{"formula": "SnAuLaCa", "sg": "F-43m, cubic", "case": "neutral Au_La center, 32-atom cell, from the pure elements", "xc": "optB86b-vdW", "remark": "doubtful: it includes the strain energy of another functional's geometry", "formation energy E_f [eV]": 2.07}
{"formula": "Mo6Nb5Ta", "sg": "C2/m, monoclinic", "case": "Ti_Nb center (site 3 of 3), 1 in 10", "xc": "SevenNet-l3i5 (machine-learned potential)", "energy of substitution [eV]": -0.29}
{"formula": "In2Pd4Ca(101) slab", "sg": "I4/mcm, tetragonal", "case": "11.6 Å film", "xc": "DFT-PBEsol", "vacuum work function [eV]": 4.08}
{"formula": "Pd2PtFe3", "sg": "Pmmm, orthorhombic", "case": "neutral V_Pd center, 36-atom cell, from the pure elements", "xc": "SOGGA", "remark": "doubtful: it includes the strain energy of another functional's geometry", "formation energy E_f [eV]": 2.74}
{"formula": "Ti4La3SrO12", "sg": "Pmm2, orthorhombic", "case": "neutral V_La center (site 1 of 3), 40-atom cell", "xc": "r2SCAN+SOC", "near-Fermi-level density of states (DOS, window half-width ≈ 0.4 eV) [states/eV per atom]": 0.278}
{"formula": "TaRb2F2Br4(110) slab", "sg": "C2/m, monoclinic", "case": "5.9 Å film", "xc": "DFT-r2SCAN", "near-Fermi-level density of states (DOS, window half-width ≈ 0.2 eV) [states/eV per atom]": 0.568}
{"formula": "Rb2CdGe", "sg": "Cmcm", "case": "Bi substituting for Ge, 1 in 8", "xc": "DFT-PBEsol", "remark": "doubtful", "energy of substitution [eV]": -0.64}
{"formula": "Mg14CuBi", "sg": "P-6m2", "xc": "DFT-r2SCAN", "length of lattice vector a [angstrom]": 6.296, "c-axis length [angstrom]": 10.23}